DFT results

Fe2Ru9Pd in P4/mmm, #123 was studied in DFT-PBEsol, where its E_f equals 0.16 eV atom⁻¹.

Sn5C4O in R-3m, #166 was studied in OFR2 (remark: doubtful: it includes the strain energy of another functional's geometry), where its E_f equals 0.70 eV atom⁻¹.

Within DFT-PBEsol, Ag10Au2In3Bi in Pmmm, #47 is found to have an E_f of -0.04 eV atom⁻¹.

Within DFT-HSE06, Co5Ni7 in Cmmm, #65 is found to have an E_f of -0.10 eV atom⁻¹.